## InVO<sub>4</sub> (I-4)
DFT (PBE) results
ρ: 2.64 g cm⁻³
signed distance to the hull of all other phases (positive above): 89 meV per atom
crystal binding energy relative to isolated atoms: 5.33 eV atom⁻¹
experiment: InVO4 (phase not stated): density = 4.61 g/cm³ (crystalline phase)